Simulation summary

Q: What does ωB97X-D3(BJ) give for gaseous TaCl4(OMe) (name: tetrachloro(methoxo)tantalum)?
A: The largest Cl-Ta-O angle is 173 degrees.

Q: What does ωB97X-D3(BJ) give for gaseous TaCl4(OtBu) (name: (tert-butoxo)tetrachlorotantalum)?
A: The largest Cl-Ta-O angle is 113 degrees.

Task: estimate the ωB97X-D3(BJ) result for gaseous TaCl3(OiPr)⁻ (singlet, anion of: trichloro(isopropoxo)tantalum).
Answer: largest Cl-Ta-O angle 177 degrees